PBEsol ΔSCF on r2SCAN+rVV10 geometries predicts that a surface Hf atom (bonded to 6 O, and to F of the adsorbate; 1.6 Å below the adsorbate-free surface's top heavy atom) beside intact adsorbed SiF2 on hydroxylated monoclinic HfO2(-111), with 2.3 terminal OH and 2.3 bridging OH per nm² (coverage 0.76 per nm²) (remark: its lab check passed, but had no case like this; less sure for a transition metal in a compound) has a hafnium 4f7/2 core-electron binding energy shift (ΔCEBE) from the same level in the substrate of 0.38 eV.